Simulation summary

1. alpha-quartz silicon(IV) oxide in P3221, H_i-F_i pair, charge state -1, total spin 1/2, approximate point group C1: r2SCAN on HSE06 geometries (remark: this charge is never the stable one) net spin on all the F atoms 0.01 electrons, net spin on all the H atoms 0.80 electrons, net spin on all the O atoms 0.19 electrons, net spin on all the Si atoms 0.00 electrons